Within r2SCAN molecular dynamics, one impact of a neutral 6.8 eV Xe atom on bare Pt(111) surface (incidence angle 45° from the surface normal, impact parameters 0.97 and 1.34 Å to two top-layer Pt atoms, slab at 0 K, at peak force on the projectile) (remark: one trajectory, not a mean) is found to have a force F exerted on the projectile of 9.3 eV/Å, a distance between the projectile and the nearest Pt atom of 2.22 Å, a depth of the incident particle beneath the highest host atom (negative when above) of -1.80 Å and a projectile KE of 3.16 eV. A nearest-neighbor Ti_Si–V_Si pair in 4H-carborundum (4H host, -2 charge state, spin-1 center at hexagonal and quasi-cubic Si sites, symmetry close to Cs) was studied in HSE06, where its sum of C atomic spin populations equals 1.93 electrons, its sum of Si atomic spin populations equals 0.08 electrons and its sum of Ti atomic spin populations equals -0.01 electrons. the Pd-In compound Pd2In3 [P-3m1, no. 164] was studied in r2SCAN + Boltzmann transport with electron-phonon scattering (remark: this method missed its lab check on Hall coefficients for a constant mean free path), where its normal Hall coefficient at 295 K (low field along a, negative for n-type conduction) equals 1.89 ×10⁻¹⁰ m³/C, its low-field ordinary Hall coefficient RH at 295 K for B ∥ c equals 3.58 ×10⁻¹⁰ m³/C, its ordinary Hall coefficient R0 in the weak-field limit at 295 K, averaged over directions (negative for electron-like carriers) equals 2.45 ×10⁻¹⁰ m³/C and its phonon-limited Hall mobility at 295 K from direction-averaged transport coefficients equals 28 cm²/(V s). Within harmonic transition-state theory on RPBE//rev-vdW-DF2, the decomposition of chemisorbed or physisorbed AlHI2 to surface-bound AlI2 and H on Al/Ir-terminated IrAl(110) (remark: a bond is so stretched that an adsorbate may be little more than its pieces) is found to have a log10(kf/s⁻¹) at 200 °C of 11.7, a log10(kf/s⁻¹) at 300 °C of 12.0 and a log10(kf/s⁻¹) at 400 °C of 12.2. The reaction Hf(OtBu)4 → Hf(OtBu)3* + OtBu* (Hf(OtBu)4 = tetrakis(tert-butoxo)hafnium) on hydroxylated (-111) surface of monoclinic ZrO2, with 4.5 bridging OH groups per nm² (surface cell area 1.33 nm², p = 10 Pa) was studied in transition-state theory on optB88-vdW//r2SCAN+rVV10 (remark: r2SCAN+rVV10 missed its lab check on sticking probabilities; a lower path may exist; crowded by its periodic images; includes a rearrangement of the surface; the product can fall back, so it assumes a further step that takes 1 s; the saddle may be that of another motion; with estimated vibrations), where its log10 of the site-normalised net rate (s⁻¹) at 150 °C, parallel reactions not considered equals -6.0, its log10 of the site-normalised net rate (s⁻¹) at 250 °C, parallel reactions not considered equals -4.7, its log10 of the site-normalised net rate (s⁻¹) at 350 °C, parallel reactions not considered equals -4.2 and its log10 of the site-normalised net rate (s⁻¹) at 450 °C, parallel reactions not considered equals -6.1. ZnEt2 adsorbed on Ru(0001), with a quarter layer of O in hcp hollows (2×2) (coverage 0.57 × 10¹⁴ cm⁻², molecular state) was studied in r2SCAN+rVV10 (remark: at best metastable, as a reacted form is lower in r2SCAN+rVV10), where its d_min(Zn_ads-Ru_surf) equals 2.95 Å, its d_min(H_ads-Ru_surf) equals 1.93 Å, its largest Δd(C-H) on adsorption equals 0.044 Å, its largest Δd(Zn-C) on adsorption equals 0.039 Å and its largest change in C–C bond distance upon adsorption equals -0.015 Å. Within HSE06-D3(BJ)//r2SCAN+rVV10, the ligand transfer F* + Hacac → acac* + HF, which hands acac to a top Al atom (originally bonded to 2 O and 2 F) on fluorinated α-Al2O3(0001) with 10.2 F/nm² (A = 1.37 nm² per surface cell) (remark: r2SCAN+rVV10 missed its lab check on barriers; the starting site has a lower form) is found to have an intrinsic activation energy (relative to the adsorbed reactant) of 0.79 eV, a transition-state energy relative to the separated reactants of -1.01 eV and a transition-state energy relative to the adsorbed products of 0.69 eV. AbA-BcB-CbC-stacked 3-layer MoS2 (site letters run upward through the stack, cations lowercase and anions uppercase) was studied in r2SCAN+rVV10 (remark: not checked against measurements), where its fraction of the CBM state localized on layer 2 from the bottom equals 0.00 % and its fraction of the CBM state localized on layer 3 from the bottom equals 0.00 %. Within PBEsol, the band of the antisymmetric N-C stretch of CH3 bonded to N (mixed with the rock of CH3 bonded to N; 2 modes per cell) at the reacting site after the step Si-H* + HfCp(NMe2)3 → Si-Hf(C5H5)(NMe2)2* + HNMe2 on Si(100)-(2×1), with one H on each dimer atom (1.2 nm² cell) (remark: the product may have lower forms) is found to have a harmonic vibrational frequency (intensity-weighted average) of 1172 cm⁻¹. gaseous CoI3 (name: cobalt triiodide) was studied in r2SCAN-D4//ωB97X-D3(BJ) (remark: not checked against measurements; not a one-electron transition, so may not be a spectrum's first strong band; probably a little low, as the bonds to iodine come out too short), where its vertical electron affinity (VEA) equals 3.49 eV and its VDE (anion) equals 3.81 eV. Within RPBE, Mn at the Σ13 (510)[001] symmetric tilt grain boundary in fcc Cu (one solute atom per 0.98 nm²) (remark: the same calculation in r2SCAN missed its lab check) is found to have a min E_seg vs. substitutional solute in bulk Cu (E_seg < 0: segregation favored) of -0.39 eV. A Hf atom (bonded to 6 O at 2.02 to 2.31 Å and 1 N at 2.36 Å; 2.3 Å into the amorphous HfO2 from the electrode's outer plane) in a stack of TaN(001)/a-HfO2/TaN(001) stack was studied in PBEsol ΔSCF on r2SCAN geometries (remark: atoms' shifts narrowly missed their lab check; one small model of the interface; a final state screened by an electron from the metal, up to 1 eV under the poorly screened one; the oxide's binding energies are probably too high), where its EB^F(Hf 4f, solid) − EB^V(Hf 4f, HfF4 gas) equals -8.19 eV. Within harmonic transition-state theory on r2SCAN+rVV10//rev-vdW-DF2, CH3CH(CH3)OH* → CH3C(CH3)OH* + H* on Rh(111) precovered with 9.9 CO/nm² (lateral cell area: 1.01 nm²) (remark: the same calculation in rev-vdW-DF2 missed its lab check on clean surfaces' barriers; the barrier may be too low, as DFT didn't follow the whole path; the slab's lower magnetic state isn't used; may be too fast, as any rise to the separated fragments isn't counted) is found to have a log10(kf/s⁻¹) at 200 °C of 6.5, a log10(kf/s⁻¹) at 300 °C of 7.7 and a log10(kf/s⁻¹) at 400 °C of 8.5. Within r2SCAN, Ni_Al in InAl7N8 (indium aluminum nitride) [Cm, no. 8] (atomically ordered alloy, substitution at the 2a Wyckoff site, 4 neighbouring N atoms, average site–N distance 1.91 Å) is found to have a shortest Ni–N separation, defect charge +2 of 1.85 Å, a distance of the Ni atom from the lattice site, charge +2 of 0.01 Å, a shortest Ni–N separation, defect charge +1 of 1.89 Å, a distance of the Ni atom from the lattice site, charge +1 of 0.01 Å, a shortest Ni–N separation, defect charge 0 of 1.94 Å and a distance of the Ni atom from the lattice site, charge 0 of 0.01 Å. the 180° domain wall on (10-10) in wurtzite Al0.667Mg0.167Ti0.167N (the zigzag inversion boundary IDB*, one random arrangement of 216 sites) was studied in LDA on r2SCAN+rVV10 geometries (remark: not checked against measurements), where its domain wall energy per unit area equals 192 mJ/m² and its average barrier to domain-wall displacement by one step with the wall constrained to stay planar equals 356 mJ/m². Within r2SCAN+rVV10//rev-vdW-DF2, bond cleavage in adsorbed SiI2N(C(CH3)(NCH(CH3)2))(CH(CH3)2) yielding the adsorbates iPr-amd and SiI2 on silicon-terminated CoSi2(111) (iPr-amd: N,N'-diisopropylacetamidinate) (remark: the same calculation in rev-vdW-DF2 missed its lab check) is found to have an activation energy from the adsorbed reactant of 0.79 eV. Within transition-state theory on optB88-vdW//r2SCAN+rVV10 (no better than guessing on published processes), the initial uptake of tetrakis(dimethylamido)hafnium after the inhibitor N,N-dimethylaniline (100 Pa; a full layer wherever it stays) on W(110) (clean) vs. a-HfO2 (6.7 OH nm⁻²) (gas-phase precursor at a pressure of 10 Pa) (remark: r2SCAN+rVV10 missed its lab check on sticking probabilities; first steps on ideal surfaces, not a film's selectivity; one patch of a glass that a learned potential made; this approach missed its lab check on selectivity; uptake on W(110) is rough) is found to have a log10 of the uptake rate ratio of W(110) to HfO2 at 150 °C of -14.9, a log10 of the uptake rate ratio of W(110) to HfO2 at 250 °C of -14.1 and a log10 of the uptake rate ratio of W(110) to HfO2 at 350 °C of -13.5. Within ωB97M-V//ωB97X-D3(BJ), the unimolecular decomposition of the free MoClI cation to I + MoCl⁺ (remark: not checked against measurements; includes a large, rough spin-orbit shift) is found to have a dissociation energy D_0 of 2.06 eV. gaseous As(CF3)3⁻ (doublet, anion of: tris(trifluoromethyl)arsine) was studied in ωB97X-D3(BJ), where its zero-point vibrational energy (ZPVE) equals 1.093 eV. Within PBE0-D3(BJ)//ωB97X-D3(BJ), gaseous Se(vinyl)Cl (name: chloro(vinyl)selenium) (remark: not checked against measurements) is found to have an ionization energy without geometry relaxation of 8.53 eV, an adiabatic IE of 8.44 eV, a vertical electron affinity (VEA) of 0.36 eV, an AEA of 1.68 eV and a VDE (anion) of 3.04 eV. Within ωB97X-D3(BJ), gaseous Pt(MeCp)(CH3)2(OOH) is found to have a permanent dipole moment of 3.27 D. Within r2SCAN+rVV10, the reaction O-H* + Ru(EtCp)(NC4H4) → O-Ru(NC4H4)* + EtCpH (Ru(EtCp)(NC4H4) = (ethylcyclopentadienyl)(pyrrolyl)ruthenium) on methylated amorphous SiO2 with 2.8 Si-CH3/nm² and 1.4 OH/nm² (model of SiOCH) (slab cell with a surface area of 1.45 nm²) (remark: this method missed its lab check on barriers; a lower path may exist; one patch of a glass that a learned potential made; the slab may have a lower form) is found to have an Ea from the adsorbed state of 2.38 eV and a transition-state energy relative to the separated reactants of 1.32 eV. An H atom (neighbours Ga at 1.54 Å (which has 3 O); nearest O at 2.74 and 2.80 Å) at an O vacancy holding one H (charge 0; as H on metal; the missing O was bonded to 2 Ga and 1 Zn; nearest metals Ga at 1.8 Å, Ga at 2.1 Å, Zn at 2.4 Å, Ga at 3.6 Å and Ga at 3.6 Å) in non-crystalline Ga-Zn oxide of metal composition Ga:Zn = 2:1 was studied in LAK on r2SCAN geometries (remark: a learned potential made the glass; it may ionize in a larger cell; this form is never the stable one in HSE06), where its Ns↑ − Ns↓ in the atom's PAW sphere equals 0.013 electrons. Within r2SCAN, wurtzite GaN alloyed with Mg and Hf at 16.7% and 16.7% of the cation sites, respectively (zero stress, single Ga32Mg8Hf8N48 SQS, monodomain state) (remark: the same calculation in r2SCAN+rVV10 missed its lab check) is found to have a piezoelectric charge coefficient (d33) of 9.2 pm/V, a piezoelectric charge coefficient (d31) of -3.6 pm/V, a piezoelectric charge coefficient (d15) of -3.1 pm/V and an effective thin-film piezoelectric constant d33,f, clamped in plane, along c of 6.10 pm/V.